DFT results

- InGaZnO₄ (amorphous), O atom (bonded to 3 In and 1 Zn; 3.31 Å from the defect) at an O vacancy holding one H (charge +1; as H on metal; the missing O was bonded to 1 In and 2 Ga; nearest metals Ga at 1.9 Å, Ga at 2.1 Å, In at 2.3 Å, Zn at 2.8 Å and Zn at 3.1 Å): HSE06 on r2SCAN geometries (remark: such values missed their lab check; a learned potential made the glass; includes a lasting rearrangement of the glass) NQCC C_Q for ¹⁷O -2.41 MHz